First-principles data

## C3 N1 Zr4 (Pm-3m, no. 221)
DFT (PBEsol) results
compression modulus: 246 GPa